[DFT-HSE06] rutile tin(IV) oxide, Hg substituting for Sn (Hg_Sn), charge -1, spin 1/2, about C2h symmetry, nucleus: Sn with 6 O at 2.03 to 2.08 Å, 3.72 Å from the atom with the most spin, mean of 2 alike (remark: rough, as it's sensitive to the k-mesh; the isotropic part lacks core polarization): principal ¹¹⁹Sn hyperfine value (smallest in size) = 43.4 MHz, principal ¹¹⁹Sn hyperfine value (middle in size) = 52.2 MHz, principal ¹¹⁹Sn hyperfine value (largest in size) = 53.4 MHz